First-principles data

1. Zr12C8S5 [R3m], compare: mixture: BEEF-vdW E_f (BEEF-vdW) -1.159 eV per atom, BEEF-vdW ensemble standard deviation of the formation energy 0.171 eV per atom, spread in the energy relative to the mixture of competing phases 16 meV/atom, share of ensemble functionals that energetically favor it over the mixture of competing phases 0.00 %
2. AgNO3 [P4_332]: r2SCAN+rVV10 theoretical density 2.12 g/cm³, atomization energy per atom 3.53 eV per atom; vs observed: AgNO3 (Pbca): density 4.352 g/cm³ (292 K)
3. (001) Li5Ti10B24 surface [P2/m]: DFT (r2SCAN) E_vac − E_F 2.76 eV
4. K15O8 [F-43m]: DFT (r2SCAN) shear modulus G 11 GPa, Young's modulus E 30 GPa